Computed values

Q: What does r2SCAN+rVV10 give for layered hexagonal (held flat) GaN with Sc on 33.3% of the cation sites (clamped to the wurtzite phase's (0001) plane at -2% biaxial strain, one quasi-random Ga32Sc16N48 cell)?
A: The average Bader charge of Ga is 1.67 e, the average Bader charge of Sc is 1.87 e and the average Bader charge of N is -1.74 e.